Calculated properties

HLE17 gives Mg₂AgGaSe₄ [I4̄2m] (shear strain of +3.38% between the [100] and [001] directions) a calculated lowest direct band-gap energy E_dir of 2.265 eV.
DSH gives ScZn₃GaO₆ [R3m] a calculated lowest direct band-gap energy E_dir of 4.738 eV.